Computed values

Ta₂V₃W intermetallic in R3̄m, no. 166, neutral vacancy on the vanadium sublattice (v_V), 24-atom host supercell by GGA-PBEsol -> density of states within about 0.4 eV of the Fermi level 0.845 states/eV per atom
Ag₂AuVS₄ (silver gold vanadium sulfide) in I4̄2m, no. 121 by GGA-PBEsol -> density of states within about 0.2 eV of the Fermi level 0.192 states/eV per atom, shear modulus (Hill average) 8.60 GPa, Young's modulus (Hill average) 24.85 GPa, elastic constant C11 89.97 GPa, elastic constant C12 71.48 GPa, elastic constant C13 68.90 GPa
FePdSb₄ (iron palladium antimonide) in P2₁/c, no. 14 by HSE06 hybrid DFT -> density of states within about 0.4 eV of the Fermi level 0.320 states/eV per atom
RhCu₅ intermetallic in Cmmm, no. 65, (100) surface, 5.5 Å thick by r2SCAN meta-GGA -> density of states within about 0.2 eV of the Fermi level 0.740 states/eV per atom